DFT results

Ga3Al2P4As in R3m, rhombohedral, +1.5% (0001) biaxial strain, out-of-plane dimension fixed
functional: MS1
remark: doubtful
conduction-band effective mass: 0.38 m0

In3AsSb2 in Cm, -0.8% uniaxial strain along [010]
functional: DFT-HSE06
DOS near EF (about ±0.2 eV): 0.340 states/eV per atom